DFT results

* Ga4Al3PAs6 (space group R3m): r2SCAN-L electron band mass 0.09 m₀
* Mg5Ag6Cd (space group Immm): HISS calculated band gap 0.00 eV
* Fe6PtNi (space group Fm-3m), +0.75% (110) biaxial strain: PBEsol maximum local spin moment 2.623 μB, strain energy 0.298 meV atom⁻¹, half-trace of the in-plane stress tensor (compression negative) 0.475 GPa
* Nb5Ag (space group Cmmm), uniaxial strain ε = +0.8% along [001]: r²SCAN unit-cell edge length a 4.668 Å, b lattice parameter 13.50 Å, c lattice constant 3.398 Å, mass per unit volume 8.881 g/cc, average nearest-neighbor distance ⟨dNN⟩ 2.800 Å, minimum distance from Ag to its nearest neighbors 2.887 Å
* lithium hexafluoroplumbate (Li2PbF6) (space group P-31m): mTASK electron band mass 1.40 m₀
* Ge2SnS3 (space group Pmmn): PET-OMAD-S (machine-learned potential) E_f -0.33 eV atom⁻¹
* Zn4SiGe3As8 (space group C2): PBEsol E_f -0.10 eV atom⁻¹
* Mo3VSe8 (space group Imm2): LDA DOS near EF (about ±0.4 eV) 0.365 states/eV per atom